Computed values

## BiSn2Te4 in Fdd2, 119Sn Mössbauer spectrum
r2SCAN+rVV10 results
isomer shift against CaSnO3 or SnO2 (Sn): 3.15 mm/s
quadrupole splitting (Sn): -0.13 mm/s
field gradient Vzz (Sn): 1.43 ×10²¹ V/m²
field gradient's asymmetry (Sn): 0.77